First-principles data

crystal  symmetry  method  result
MnCu4Ga  P-3m1, #164  DFT (r2SCAN)  gain of a spin spiral over the lowest collinear order 0.0 meV per magnetic atom; twist of the spin spiral 0 ° per nm; angle from collinear of the spiral's nearest spins that turn 0.00 °; share of a twist's cost that competing couplings take away 100 %
Cu4Mn3FeIn8O20  P-6m2, #187  r2SCAN+U  gain of a spin spiral over the lowest collinear order 11.2 meV per magnetic atom; period of the spin spiral 10 Å; angle from collinear of the spiral's nearest spins that turn 60 °; twist of the spin spiral 358 ° per nm
Mn2Co2Al3  I4/mmm  DFT (r2SCAN)  gain of a spin spiral over the lowest collinear order 0.0 meV per magnetic atom; twist of the spin spiral 0 ° per nm; angle from collinear of the spiral's nearest spins that turn 0.00 °
Rb6Cu4Pd5S12  C2/m  r2SCAN+rVV10  gain of a spin spiral over the lowest collinear order 1.4 meV per magnetic atom; twist of the spin spiral 234 ° per nm; period of the spin spiral 15 Å; angle from collinear of the spiral's nearest spins that turn 44 °
beta′-Gd2Mo3O12  -  DFT (r2SCAN)  gain of a spin spiral over the lowest collinear order 0.0 meV per magnetic atom; angle from collinear of the spiral's nearest spins that turn 0.00 °; twist of the spin spiral 0 ° per nm
MnFe8  I4/mmm, #139  DFT (r2SCAN)  gain of a spin spiral over the lowest collinear order 0.0 meV per magnetic atom; share of a twist's cost that competing couplings take away 45 %; angle from collinear of the spiral's nearest spins that turn 0.00 °; twist of the spin spiral 0 ° per nm
Ni3TeO6  R3, #146  r2SCAN+U  gain of a spin spiral over the lowest collinear order 0.0 meV per magnetic atom; twist of the spin spiral 0 ° per nm; angle from collinear of the spiral's nearest spins that turn 0.00 °; share of a twist's cost that competing couplings take away 0.00 %
Mg4VO5  C2/m, #12  r2SCAN+U  gain of a spin spiral over the lowest collinear order 0.0 meV per magnetic atom; angle from collinear of the spiral's nearest spins that turn 0.00 °; twist of the spin spiral 0 ° per nm
Fe9Ga7  Cmmm, #65  DFT (r2SCAN)  gain of a spin spiral over the lowest collinear order 15.0 meV per magnetic atom
CuCr2O4  I41/amd, #141  r2SCAN+U  gain of a spin spiral over the lowest collinear order 0.0 meV per magnetic atom; twist of the spin spiral 0 ° per nm; angle from collinear of the spiral's nearest spins that turn 0.00 °
ScTiOsO6  P42nm  r2SCAN+U  gain of a spin spiral over the lowest collinear order 0.0 meV per magnetic atom; share of a twist's cost that competing couplings take away 50 %; angle from collinear of the spiral's nearest spins that turn 0.00 °; twist of the spin spiral 0 ° per nm
BaCa2MnPHF4  R3m, #160  DFT (r2SCAN)  gain of a spin spiral over the lowest collinear order 16.2 meV per magnetic atom; twist of the spin spiral 297 ° per nm; period of the spin spiral 12 Å; angle from collinear of the spiral's nearest spins that turn 60 °